{"formula": "trigonal Ag₃MgCa₂", "sg": "P3̄m1, trigonal", "case": "(101̄0) facet, 13.0 Å film", "xc": "PBEsol", "remark": "doubtful", "N(E) within ~0.2 eV of EF [states/eV per atom]": 0.583}
{"formula": "TiIrAu", "case": "(100) film, about 13 Å thick (on the ordered crystal's own axes), with Cu for the outermost Au", "xc": "HSE06", "N(E) within ~0.2 eV of EF [states/eV per atom]": 0.500}